Calculated properties

Q: What does r2SCAN give for an O atom (bonded to 2 Ga and 1 Zn at 1.80 to 1.95 Å) in low-density amorphous InGaZnO4 (5.24 g/cm³) (defect-free, melt-quenched sample 2) (remark: such values missed their lab check; a learned potential made the glass)?
A: The C_Q(¹⁷O) is 5.00 MHz and the asymmetry parameter η of the electric field gradient tensor is 0.76.